Simulation summary

Within r2SCAN, In at the Σ9 (111)/(-1-15)[1-10] ATGB of fcc Cu (most compressed Cu substitutional site, solute coverage 1/1.00 nm⁻²) (remark: this method missed its lab check) is found to have an energy of the segregated solute minus that of the solute on a substitutional site in bulk Cu of 0.29 eV.